At the DFT (PBEsol) level, Tl₃NS₃ (R3m, rhombohedral) (remark: doubtful: it includes the strain energy of another functional's geometry) shows an E_f of 0.09 eV/atom.